NiTi (space group P21/m), (001) surface, 4.6 Å film by DFT (PBEsol) -> D(E) averaged from about 0.2 eV below to about 0.2 eV above EF 1.049 states/eV per atom
PdNb2S4Se2 (space group C2/m), Au substituting for Pd, 1 in 5 by r²SCAN+D3(BJ) -> energy of substitution 1.1 eV
Rh3Cu4 (space group I4/mmm) by rev-vdW-DF2 (remark: doubtful: it includes the strain energy of another functional's geometry) -> formation energy per atom 0.1 eV per atom
CoRuLaB2(100) slab (space group #119), d_slab = 9.4 Å by r²SCAN+rVV10 -> vacuum work function 4.1 eV
CsClF6 (space group R-3) by HSE06 hybrid DFT (remark: doubtful) -> hole effective mass (harmonic mean over directions) 4.347 m_0
Na3ErCl6 (space group P21/c), (010) surface, 3.6 Å film by DFT (PBEsol) -> IP 6.7 eV
Hf2WGa2 (space group P4/mbm) by r²SCAN+rVV10 -> D(E) averaged from about 0.4 eV below to about 0.4 eV above EF 0.516 states/eV per atom
CoV7 (space group #229), titanium on the vanadium site (Ti_V) (next to 8 V), 1/28 substitution by r2SCAN meta-GGA -> lattice parameter a 5.893 Å, average distance from the impurity site to the 8 nearest atoms 2.595 Å, volume change per atom 0.818 %
Al4PtNiCo6Ir4 (space group #69) by HSE06 hybrid DFT (remark: doubtful: it includes the strain energy of another functional's geometry) -> ΔH_mix relative to Ir2Co3NiAl2 (Pmmm) and Ir2Co3PtAl2 (Pmmm) 4.834 meV/atom
AuPt2Ni2Sc (space group #44) by r2SCAN meta-GGA -> D(E) averaged from about 0.4 eV below to about 0.4 eV above EF 0.768 states/eV per atom
MgGe2I6 (space group #12), two-dimensional crystal, 2-layer-thick film by HSE06 hybrid DFT -> IP 6.2 eV
LaMgNO (space group #29) by HSE06 hybrid DFT -> calculated width of the largest electronic gap close to EF 2.535 eV, calculated E_LUMO − E_HOMO 2.535 eV